According to DFT-HSE06, N on O's site next to N on O's site in HfO2 (space group Pca21) (charge +3, spin 1/2, on the O site with 3 Hf at a mean 2.10 Å and the O site with 4 Hf at a mean 2.18 Å, about C1 symmetry, nucleus: O with 3 Hf at 2.04 to 2.16 Å, 2.62 Å from the atom with the most spin) (remark: the electron may be partly the host's own) has a p-projected spin magnetization within the atom's PAW sphere of 0.019 electrons. At the DFT-HSE06 level, Sc on Al's site next to Zr on Al's site in wurtzite AlN (space group P63mc) (charge 0, spin 1/2, about C1 symmetry, nucleus: N with 3 Al at 1.86 to 1.89 Å and 1 Zr at 2.12 Å, 2.12 Å from the atom with the most spin) shows a p-projected spin magnetization within the atom's PAW sphere of 0.018 electrons. At the DFT-HSE06 level, an Y atom occupying a Hf lattice site in HfZrO4 (HZO) (space group Pc, #7) (polar orthorhombic phase, Hf and Zr in alternate (001) planes, charge +1, spin 1, about C1 symmetry, nucleus: O with 2 Hf at 2.14 to 2.20 Å, 1 Zr at 2.32 Å and 1 O at 2.36 Å, with the most spin) (remark: a lower, rearranged state exists; the defect's images may have set the spin's place) shows a p-projected spin magnetization within the atom's PAW sphere of 0.540 electrons. According to DFT-HSE06, the Si-N pair (Si_{Al}–N_{O}) in sapphire (aluminium oxide) (charge -1, spin 1/2, about C1 symmetry, nucleus: O with 3 Al at 1.79 to 1.91 Å, 2.37 Å from the atom with the most spin) (remark: this charge is never the stable one) has a p-projected spin magnetization within the atom's PAW sphere of 0.043 electrons. At the DFT-HSE06 level, the Al-Al pair (Al_{Ge}–Al_{Ge}) in alpha-quartz germanium oxide (space group P3121, #152) (charge -1, spin 1/2, about C1 symmetry, nucleus: O with 1 Ge at 1.71 Å and 1 Al at 1.73 Å, 2.73 Å from the atom with the most spin) shows a p-projected spin magnetization within the atom's PAW sphere of 0.041 electrons. According to DFT-HSE06, Cd on Ga's site next to Zn on Ga's site in wurtzite GaN (space group P63mc) (charge -1, spin 1/2, about C1 symmetry, nucleus: N with 2 Ga at 1.91 to 1.92 Å, 1 Zn at 2.01 Å and 1 Cd at 2.22 Å, with the most spin) has a p-projected spin magnetization within the atom's PAW sphere of 0.402 electrons. According to DFT-HSE06, the N-Hf pair (N_{O}–Hf_{Si}) in quartz (silicon dioxide) (space group P3221, #154) (charge +2, spin 1/2, about C1 symmetry, nucleus: O with 1 N at 1.32 Å and 1 Si at 1.74 Å, 1.32 Å from the atom with the most spin) has a p-projected spin magnetization within the atom's PAW sphere of 0.236 electrons. At the DFT-HSE06 level, the Si-Be pair (Si_{B}–Be_{B}) in hexagonal boron nitride (at the measured lattice, charge -1, spin 1/2, about C1 symmetry, nucleus: N with 3 B at 1.44 to 1.45 Å, 3.17 Å from the atom with the most spin) (remark: this charge is never the stable one) shows a p-projected spin magnetization within the atom's PAW sphere of 0.029 electrons. According to DFT-HSE06, the N-Ca pair (N_{O}–Ca_{Zr}) in baddeleyite (zirconium oxide) (charge +2, spin 1/2, on the O site with 3 Zr at a mean 2.09 Å, about C1 symmetry, nucleus: O with 1 N at 1.37 Å and 3 Zr at 2.27 to 2.39 Å, 1.37 Å from the atom with the most spin) has a p-projected spin magnetization within the atom's PAW sphere of 0.080 electrons. At the DFT-HSE06 level, the H-Zr pair (H_{i}–Zr_{Y}) in cubic yttrium(III) oxide (space group Ia-3, #206) (charge -1, spin 1/2, on the Y site with 6 O at a mean 2.28 Å, about C1 symmetry, nucleus: O with 1 Zr at 2.17 Å and 3 Y at 2.25 to 2.32 Å, 2.17 Å from the atom with the most spin) shows a p-projected spin magnetization within the atom's PAW sphere of 0.009 electrons. According to DFT-HSE06, the Zn-Li pair (Zn_{Ga}–Li_{Ga}) in monoclinic gallia (charge 0, spin 1/2, on the Ga site with 4 O at a mean 1.84 Å and the Ga site with 4 O at a mean 1.84 Å, about C1 symmetry, nucleus: O with 2 Ga at 1.85 to 1.96 Å and 1 Zn at 1.94 Å, 2.28 Å from the atom with the most spin) has a p-projected spin magnetization within the atom's PAW sphere of 0.276 electrons.